DFT results

[r2SCAN+SOC] AlZn7Ba2 (P-4m2, no. 115): energy of formation = -0.21 eV per atom
[r2SCAN] Mo2Nb (P-3m1, no. 164), (10-10) surface, thickness t = 11.6 Å: work function = 3.91 eV
[MS-PBEl] β-manganese dioxide, O_i[0], simulation box of 24 atoms: density of states within about 0.4 eV of the Fermi level = 0.081 states/eV per atom, net spin moment of the cell = 0.000 μB, largest spin moment on one atom = 2.607 μB
[vdW-DF-cx] Mn2IrO4 (Cmmm): net moment = 1.26 μB per atom
[HSE06] Zn4MgSe4Te (Imm2, no. 44), (010) surface, thickness t = 4.1 Å: theoretical band gap = 2.94 eV
[r2SCAN] ZnCd5S4Se2 (Cm, no. 8), V_Cd[0] (site 2 of 5), simulation box of 24 atoms: mean outward shift of the defect site's first shell of neighbours = -0.074 Å, largest shift of a host atom = 0.171 Å
[SevenNet-0 (machine-learned potential)] Al4AsPSb2 (C2, no. 5): energy of mixing from Al2AsSb and Al2PSb in the I-42d structure = 3.038 meV/atom
[HSE06] Pt3RhNb (Cmcm, no. 63), (001) surface, thickness t = 3.9 Å (remark: doubtful: it includes the strain energy of another functional's geometry): surface energy = 2.37 J/m²